First-principles data

formula & symmetry & case & theory & result \\
\hline
Hf2Si2SeS & P4mm & +0.5% uniaxial strain along [001] & HSE06 & calculated bandgap energy 0.00 eV \\
LiCu2F5 & Cmcm & - & PBEsol & net magnetization 0.25 μ_B/atom \\